Ca2CrSbO6 in P21/c by r2SCAN+U -> average on-site harmonic force constant for calcium 133 N/m, average on-site harmonic force constant for chromium 330 N/m, average on-site harmonic force constant for antimony 602 N/m, average on-site harmonic force constant for oxygen 209 N/m
SrVSeO6 in P-31c by r²SCAN -> average on-site harmonic force constant for strontium 93 N/m, average on-site harmonic force constant for vanadium 408 N/m, average on-site harmonic force constant for selenium 587 N/m, average on-site harmonic force constant for oxygen 227 N/m
CaCrO(PO4) in C2/c by r2SCAN+U -> average on-site harmonic force constant for calcium 129 N/m, average on-site harmonic force constant for chromium 367 N/m, average on-site harmonic force constant for phosphorus 971 N/m, average on-site harmonic force constant for oxygen 318 N/m
Sr2TiIrO6 in C2/m by r²SCAN -> average on-site harmonic force constant for strontium 87 N/m, average on-site harmonic force constant for titanium 244 N/m, average on-site harmonic force constant for iridium 643 N/m, average on-site harmonic force constant for oxygen 182 N/m
Na3BiO4 in P2/c by r²SCAN -> average on-site harmonic force constant for sodium 64 N/m, average on-site harmonic force constant for bismuth 449 N/m, average on-site harmonic force constant for oxygen 151 N/m
BaMn(PO4)2 in P-3 by r2SCAN+U -> average on-site harmonic force constant for barium 73 N/m, average on-site harmonic force constant for manganese 494 N/m, average on-site harmonic force constant for phosphorus 955 N/m, average on-site harmonic force constant for oxygen 341 N/m
defect chalcopyrite MgGa2Se4 by r2SCAN+rVV10 -> average on-site harmonic force constant for magnesium 97 N/m, average on-site harmonic force constant for gallium 161 N/m, average on-site harmonic force constant for selenium 130 N/m
As2Te5 in C2/m by r2SCAN+rVV10 -> average on-site harmonic force constant for arsenic 97 N/m, average on-site harmonic force constant for tellurium 76 N/m
Ca2HfO4 in Pbca by r²SCAN -> average on-site harmonic force constant for calcium 140 N/m, average on-site harmonic force constant for hafnium 380 N/m, average on-site harmonic force constant for oxygen 174 N/m
Cs4SiTe4 in P-43n by r2SCAN+rVV10 -> average on-site harmonic force constant for cesium 23 N/m, average on-site harmonic force constant for silicon 175 N/m, average on-site harmonic force constant for tellurium 70 N/m
In2SnSe in I-42d by r2SCAN+rVV10 -> average on-site harmonic force constant for indium 101 N/m, average on-site harmonic force constant for tin 136 N/m, average on-site harmonic force constant for selenium 86 N/m
Li4Y3BiSe8 in R-3m by r²SCAN -> average on-site harmonic force constant for lithium 13 N/m, average on-site harmonic force constant for yttrium 120 N/m, average on-site harmonic force constant for bismuth 102 N/m, average on-site harmonic force constant for selenium 84 N/m
SnP2N4 in Cmm2 by r²SCAN -> average on-site harmonic force constant for tin 144 N/m, average on-site harmonic force constant for phosphorus 769 N/m, average on-site harmonic force constant for nitrogen 439 N/m
YPd2Ge2 in I4/mmm by r²SCAN -> average on-site harmonic force constant for yttrium 67 N/m, average on-site harmonic force constant for palladium 105 N/m, average on-site harmonic force constant for germanium 149 N/m
Ga2Se2S in Cc by r²SCAN -> average on-site harmonic force constant for gallium 162 N/m, average on-site harmonic force constant for selenium 134 N/m, average on-site harmonic force constant for sulfur 142 N/m
YNi3AuB in P6/mmm by r²SCAN -> average on-site harmonic force constant for yttrium 107 N/m, average on-site harmonic force constant for nickel 155 N/m, average on-site harmonic force constant for gold 149 N/m, average on-site harmonic force constant for boron 192 N/m